Task: estimate the r2SCAN + spin-orbit coupling result for V2MnPd8 (C2/m).
Answer: magnetic anisotropy constant 0.36 MJ/m³ and magnetic anisotropy energy 0.12 meV per magnetic atom